First-principles data

## rhombohedral Lu2Al2GaN5 in R-3m, no. 166
DFT (PBEsol) results
lowest zone-centre optic mode frequency (negative when imaginary): 58.53 cm⁻¹
mean electronic dielectric constant ε_∞: 8.017
directionally averaged long-wavelength refractive index: 2.831
linear birefringence (e-ray index minus o-ray index): -0.060

## Hf3TaO in Pm-3m, +1.5% uniaxial strain along [110]
DFT (PBEsol) results
calculated electronic band gap: 0.00 eV

## trigonal CaInGeH in P3m1, no. 156
HISS results
atomic volume: 20.4 Å^3/atom

## AlInTe2 in I222
PET-OMat-S (machine-learned potential) results
Γ-point frequency of the computational cell's topmost phonon branch: 286.9 cm⁻¹